HISS run on monoclinic HfO2 (space group P21/c), N on O's site next to a vacancy of O, on the O site with 4 Hf neighbours at a mean 2.20 Å and the O site with 3 Hf neighbours at a mean 2.08 Å, net spin 0 μB at charge +1 and 1 μB at charge 0 (remark: such values missed their lab check) finished: vertical transition energy for radiative electron capture, initial charge state +1 = 0.66 eV, vertical photoionisation energy for electron release from charge state 0 = 3.18 eV
HISS run on hafnium zirconate (space group Pc, no. 7), N in an interstitial position (N_i), total magnetic moment 0 μB for q = +1 and 1 μB for q = 0 (remark: a lower electronic state was found; the host also self-traps holes; such values missed their lab check) finished: vertical photoluminescence energy for hole capture at charge 0 = 0.75 eV